DFT results

Formula; Space group; Theory; Energy separation between the two highest valence bands [eV]
ordered CdSiAs1.5P0.5; C2; r²SCAN; 0.23
CaF2; Fm-3m; r²SCAN; 0.17
rhombohedral Ca3SiO5; R3m; r²SCAN; 0.53
lithium bismuth scandium sulfide (Li3Bi2ScS6); C2/m; r²SCAN; 0.78
zinc hafnium nitride (ZnHfN2); R-3m; r²SCAN; 0.00
lithium titanium sulfide (Li4Ti3S8); R-3m; r²SCAN; 0.00
protactinium bromide (PaBr5); P2_1/c; r2SCAN+rVV10; 0.00
Cs2KAgO2; Pnnm; r2SCAN+rVV10; 0.00
Cs3RbAg2As2; Pm; r2SCAN+rVV10; 0.39
barium magnesium phosphide (Ba2Mg2P3); C2/m; r2SCAN+rVV10; 0.52
potassium barium lanthanum fluoride (KBa2LaF8); I-4m2; r²SCAN; 0.00
HfP2O7; P21/c; r²SCAN; 0.00
lithium barium erbium sulfide (LiBaErS3); Cmcm; r²SCAN; 0.00
Cs2HfBr4Cl2; C2/m; r2SCAN+rVV10; 0.10
KRh(SeO4)2; R-3; r²SCAN; 0.31
BaSbTe2F; P4/nmm; r2SCAN+rVV10; 0.00
C9H10N4O4; P-1; r2SCAN+rVV10; 0.01
Cs2LiSbCl6; Fm-3m; r2SCAN+rVV10; 1.16
monoclinic AlNbO4; -; r²SCAN; 0.01
gallium tin bromide (GaSnBr3); R3c; r2SCAN+rVV10; 0.04
ordered Cs0.5K2.5OI; Cmmm; r2SCAN+rVV10; 0.18
C6H4Br2O2S; Cc; r2SCAN+rVV10; 0.00
magnesium gold fluoride (MgAu2F12); C2/c; r²SCAN; 0.00
rubidium potassium calcium chloride (RbKCaCl4); I4mm; r2SCAN+rVV10; 0.00